Calculated properties

| compound | system | functional | remark | stable charge across the gap of Si [e] |
|---|---|---|---|---|
| V_O–2H complex near the Si4O5N2/Si(001) interface | 4.7 Å into the amorphous Si4O5N2 from interface 1 | HISS | one site in one model; shallow levels aren't counted; its depth differs with its charge | 0.00 |
| Si dangling bond (backed by three Si) with added SH near the interface of nitrided SiO2 on Si(001) | 1.4 Å into the Si from interface 1 | r²SCAN | one site in one model; shallow levels aren't counted; a lower structure may be missing; its depth differs with its charge | 0.00 |
| a Si dangling bond (backed by three Si) with added H near the interface of HfSiO4 on Si(001) | 0.7 Å into the Si from interface 1, the upper (001) face of Si against HfSiO4 | HSE | one site in one model; shallow levels aren't counted; a lower structure may be missing | 0.00 |